DFT results

Within transition-state theory on HSE06-D3(BJ)//r2SCAN+rVV10 with a CCSD(T) cluster correction, the etch step (*O)SiF3 + COF2(g) → *OCOF + SiF4(g) (COF2 breaking the last Si-O back bond; once the site has reacted with 2 HF) on a-SiO2 with 4.1 surface OH sites per nm² (reaction site: Si, initial bonds to F: 1.56, 1.57 and 1.57 Å, to O: 1.60 Å, bond broken: 1.60 Å, cell area: 1.45 nm²) (remark: r2SCAN+rVV10 missed its lab check on barriers; one patch of a glass that a learned potential made; one site of one small amorphous model; the surface is metastable, as it has a lower form) is found to have a log10 of the rate of crossing the barrier in s⁻¹ (from the gas at 1 Torr, per free site, 25 °C) of -27.2, a log10 of the rate of crossing the barrier in s⁻¹ (from the gas at 1 Torr, per free site, 250 °C) of -15.4, a log10 of the rate of crossing the barrier in s⁻¹ (from the gas at 1 Torr, per free site, 600 °C) of -9.0, a log10 of the rate constant of crossing the barrier in s⁻¹ (from the adsorbed state, 25 °C) of -22.4, a log10 of the rate constant of crossing the barrier in s⁻¹ (from the adsorbed state, 250 °C) of -8.2 and a log10 of the rate constant of crossing the barrier in s⁻¹ (from the adsorbed state, 600 °C) of -0.6.

An O atom (neighbours Ga at 1.82 Å (which has 4 O), Zn at 1.92 Å (4 O), Zn at 1.98 Å (3 O); 2.96 Å from the defect) at interstitial H (charge -1; as H on metal; nearest metals Zn at 1.6 Å, Zn at 1.7 Å, Ga at 2.7 Å, Zn at 3.1 Å and In at 3.1 Å) in InGaZnO4 (amorphous, low density, 5.24 g/cm³) was studied in r2SCAN (remark: not checked against measurements; a learned potential made the glass; usually not the lowest form at this charge; without the cell's charged background, about 0.2 eV higher per unit of positive charge; with the core hole its sign may differ), where its initial-state O 1s binding-energy shift (relative to its element's mean in the defect-free film) equals -0.33 eV and its initial-state O 1s binding-energy shift (relative to the same atom without the defect) equals -0.40 eV.

Within r2SCAN+rVV10, the reaction Al-O + NH3 → Al-NH2 + H-O of one molecule with one Al-O bond in Al2O3 in non-crystalline form (in the pre-reaction complex at one representative 1.82 Å Al–O bond, attacked Al coordinated by 5 O, leaving O by 3 Al at 118° and 132° to that bond) (remark: a learned potential made the glass; other bonds change too) is found to have a distance from the attacked Al to the leaving O of 1.73 Å, a distance from the attacked Al to the molecule's N of 2.66 Å, a distance from the molecule's N to the transferred H of 1.05 Å and a distance from the leaving O to the transferred H of 2.27 Å.

Within HSE06, an O vacancy with 2 of its neighboring O swapped for 2 N, near the a-SiO2/a-InGaZnO4 interface (in the amorphous InGaZnO4, 1.3 Å away from interface 1) (remark: one site in one model; shallow levels aren't counted; the defect moves or rebonds away from this site; a nearby site is lower; a lower state of another sort isn't counted; includes a wider rearrangement of the stack) is found to have a stable charge with the Fermi level at the VBM of amorphous InGaZnO4 of 4 e and a stable charge with the Fermi level at the CBM of amorphous InGaZnO4 of 0.00 e.

Within ωB97M-V//r2SCAN+rVV10, NH3 adsorbed on fluorinated monoclinic HfO2(001), with 7.6 bridging F per nm² (coverage 0.95 per nm², intact) (remark: not checked against measurements; one of several forms of this termination; the surface is metastable, as it has a lower form) is found to have an adsorption energy (negative if bound) of -1.59 eV.

Within harmonic transition-state theory on optB88-vdW//rev-vdW-DF2, the reaction Ru(hfac)(CO)* → Ru(hfac)* + CO* on Ru(0001) (hfac: hexafluoroacetylacetonate) (remark: the same calculation in rev-vdW-DF2 missed its lab check on barriers) is found to have a log10 of the forward rate constant in s⁻¹ (200 °C) of 8.5, a log10 of the forward rate constant in s⁻¹ (300 °C) of 9.1, a log10 of the forward rate constant in s⁻¹ (400 °C) of 9.6 and a log10 of the backward rate constant in s⁻¹ (300 °C, per site at unit coverages) of 9.8.

the CCHC(C)O + O → CCC(C)O + OH reaction with all species adsorbed on Mo(321) was studied in optB88-vdW//rev-vdW-DF2 (remark: not checked against measurements), where its reaction energy (each species adsorbed separately) equals 0.84 eV.

Within PBEsol on rescaled r2SCAN geometries, cleavage through a sheet of N on Si sites in the (111) plane of Si (silicon) [Fd-3m] (1.95 N atoms/nm² (1 per 4 primitive surface cells), charge-neutral supercell, cleaved between atomic layers 2.36 Å apart) (remark: not checked against measurements; may be of another magnetic state; may depend on the slab's thickness; less certain, as the guest may lift the face's reconstruction) is found to have a change in the relaxed work of separation per N atom (its segregation energy from the crystal to the new surface, negative if it embrittles) of -1.28 eV, a relative change in the relaxed work of separation (from the pure crystal's) of -14.1 % and a relaxed work of separation (both faces together) of 2.44 J/m².

a free pair of neutral helium and vanadium atoms (energies in the center-of-mass system, collision at zero impact parameter, lowest state found) was studied in scalar-relativistic PBE0 (remark: not checked against measurements), where its distance of closest approach (at 1000 eV) equals 0.2131 Å and its distance of closest approach (at 3000 eV) equals 0.1107 Å.